First-principles data

crystal	space group	method	average first-shell bond length around the Hf site [Å]
monoclinic barium hafnium oxide (BaHf2O5)	C2/m, monoclinic	DFT (PBEsol)	2.084
monoclinic lead zirconium hafnium oxide (Pb3ZrHf2O9)	Cm, monoclinic	DFT (PBEsol)	2.080
monoclinic Hf2N2O	Cc, monoclinic	DFT (PBE)	2.168